{"compound": "tetragonal CuTlGeS4", "space_group": "I-4, #82", "method": "PBEsol", "lowest optical phonon at the zone centre (negative if imaginary) [cm⁻¹]": 68.74}